Within HSE06, orthorhombic Cl1 Mn1 O2 Sr1 (space group #63) is found to have a maximum magnitude of the atomic-sphere moment μ(Mn) of 3.21 Bohr magnetons.

monoclinic As1 S3 Sc6 Se2 (space group #12) was studied in r2SCAN, where its arsenic electric field gradient (V_zz) equals -0.40 ×10²¹ V/m², its η of the EFG at As equals 0.45, its magnitude of C_Q(As) equals 2.99 MHz, its max. NQR freq. (As) equals 1.54 MHz, its selenium electric field gradient (V_zz) equals 2.00 ×10²¹ V/m² and its η of the EFG at Se equals 0.03.

Within r2SCAN, cubic F1 H3 K4 (space group #221) is found to have a heat of formation of -0.94 eV atom⁻¹.

Within r2SCAN+rVV10, orthorhombic Rb2 Se3 (space group #36) is found to have an energy separation between the two highest valence bands of 0.09 eV.

In2(C2O4)3·6H2O (space group P21/c) was studied in r2SCAN+rVV10, where its NN H–O separation equals 0.97 angstrom, its NN C–O separation equals 1.24 angstrom and its NN In–O separation equals 2.17 angstrom.

monoclinic Cr1 Mg1 O6 Si2 (space group #15) was studied in r2SCAN+U, where its chromium 3d occupation number per atom equals 4.4, its centroid of the occupied Cr 3d PDOS (E_VBM = 0) equals -2.14 eV, its silicon 3p occupation number per atom equals 0.9, its centroid of the occupied Si 3p PDOS (E_VBM = 0) equals -7.93 eV, its oxygen 2p occupation number per atom equals 5.2 and its centroid of the occupied O 2p PDOS (E_VBM = 0) equals -6.20 eV.

Within r2SCAN, Ba2CaV2O8 (space group R-3m) is found to have a basal-plane hole effective mass of 4.3 m_e and a m*_h,∥c of 3.4 m_e.

Within r2SCAN+rVV10, monoclinic Cs1 Rb1 Se3 V1 (space group #12) is found to have a selenium 4p occupation number per atom of 4.8 and a centroid of the occupied Se 4p PDOS (E_VBM = 0) of -2.34 eV.

WNiIr2 (space group I4/mmm) was studied in r2SCAN, where its unscreened free-electron (Drude) plasma energy equals 5.40 eV, its minimum unscreened plasma energy over polarizations equals 5.22 eV, its solar-weighted absorptance of an optically thick sample equals 38 %, its visible light transmission (VLT) through a 10 nm film equals 15 %, its hyperbolic bandwidth equals 0.00 eV and its average interband ε₂ between 800 and 2500 nm equals 46.

Within HSE06, monoclinic Cl6 Mn1 V2 (space group #12) is found to have a calculated smallest direct gap of 3.68 eV.

orthorhombic Hf7 Sc1 Zr2 (space group #65) was studied in r2SCAN, where its Fermi-level DOS including spin-orbit effects equals 0.88 per eV per atom and its cohesive energy with SOC equals 5.68 eV atom⁻¹.

AgCuPSe4 (space group I-4) was studied in r2SCAN+rVV10, where its silver 4d occupation number per atom equals 9.8, its Ag 4d-band center vs. E_F (occupied states) equals -3.70 eV, its copper 3d occupation number per atom equals 9.6, its Cu 3d-band center vs. E_F (occupied states) equals -2.27 eV, its phosphorus 3p occupation number per atom equals 3.0 and its selenium 4p occupation number per atom equals 4.5.